Calculated properties

- TaRu3Co2 intermetallic (P-6m2, #187): PBEsol transverse elastic wave velocity in the polycrystal 2.669 km/s, θD from elastic constants 378.7 K
- yttrium tin arsenide (YSn3As4) (Pm-3m, #221): LDA transverse elastic wave velocity in the polycrystal 2.459 km/s, θD from elastic constants 286.3 K
- MgSc3Mn2 intermetallic (P4/mmm, #123): PBEsol transverse elastic wave velocity in the polycrystal 2.950 km/s, θD from elastic constants 372.5 K
- lithium yttrium lutetium arsenide (Li6YLuAs4) (C2/m, #12): Hartree-Fock transverse elastic wave velocity in the polycrystal 3.218 km/s, θD from elastic constants 396.8 K
- Mg1 Se1 Te1 Zn1 (Cc, #9): r2SCAN transverse elastic wave velocity in the polycrystal 2.127 km/s, θD from elastic constants 234.6 K
- Hf2TiV6Mn3 intermetallic (Immm, #71): PET-OMat-S (machine-learned potential) transverse elastic wave velocity in the polycrystal 2.688 km/s, θD from elastic constants 370.3 K
- Br2 Cd1 Cl4 Rb1 Sb1 (C2, #5): PET-OMat-S+D3(BJ) (machine-learned potential) transverse elastic wave velocity in the polycrystal 1.152 km/s, θD from elastic constants 119.9 K
- Cd4 S3 Te1 (Pm, #6): PBEsol transverse elastic wave velocity in the polycrystal 1.741 km/s, θD from elastic constants 195.1 K
- Ta4W4CuRu intermetallic (Cmmm, #65): MACE-MPA-0 (machine-learned potential) transverse elastic wave velocity in the polycrystal 2.369 km/s, θD from elastic constants 312.3 K
- Na2AcLaSe4 (P2/m): PBEsol transverse elastic wave velocity in the polycrystal 1.949 km/s, θD from elastic constants 210.6 K
- Sc5YN6 (Pmmm): r2SCAN transverse elastic wave velocity in the polycrystal 5.849 km/s, θD from elastic constants 838.6 K
- Al1 O6 Sb2 Sc1 (R3m, #160): LDA transverse elastic wave velocity in the polycrystal 2.861 km/s, θD from elastic constants 412.3 K
- Hg2Sn2BiAs3 (C2): PET-OMAD-S (machine-learned potential) transverse elastic wave velocity in the polycrystal 1.367 km/s, θD from elastic constants 147.4 K
- yttrium titanium boride (YTi3B8) (P6/mmm, #191): r2SCAN transverse elastic wave velocity in the polycrystal 6.987 km/s, θD from elastic constants 1078 K
- Al1 In1 Li2 S1 Se3 (P1, #1): PBEsol transverse elastic wave velocity in the polycrystal 2.059 km/s, θD from elastic constants 239.8 K
- Ag2GeSiS4 (Fmm2): PBEsol transverse elastic wave velocity in the polycrystal 1.895 km/s, θD from elastic constants 231.5 K